zinc-blende Ge₀.₅Si₀.₅ [F-43m, no. 216], Be dopant on a Si site, ordered structure, -2 charge state by DFT-HSE06 → beryllium–germanium distance for the 4 closest germanium neighbors 2.24 Å, longitudinal force constant ΦL(Be–Ge) for the 4 Ge atoms nearest to Be 5.6 eV/Å²